DFT-PBEsol predicts that CuAu2Zn (space group #119) has a room-temperature resistivity of 6.3 μΩ-cm. DFT-r2SCAN predicts that Al2ScSn (space group P4/mmm) (on the lattice of Mg2ScSn) has a room-temperature resistivity of 23.6 μΩ-cm. DFT-r2SCAN predicts that SrScAg2 (space group P4/mmm) has a room-temperature resistivity of 23.8 μΩ-cm. DFT-PBEsol predicts that CuAl7 (space group C2/m) has a room-temperature resistivity of 5.8 μΩ-cm. DFT-r2SCAN gives Ti2VAlC2 (space group #156) (lattice parameters set to Ti2NbAlC2 values) (remark: doubtful) a room-temperature resistivity of 42.4 μΩ-cm. DFT-PBEsol gives YNi2Ga (space group #194) a room-temperature resistivity of 14.9 μΩ-cm. DFT-PBEsol gives NbTa2MoB4 (space group Amm2) a room-temperature resistivity of 13.4 μΩ-cm. DFT-PBEsol predicts that W2IrRu (space group P4/mmm) has a room-temperature resistivity of 11.1 μΩ-cm.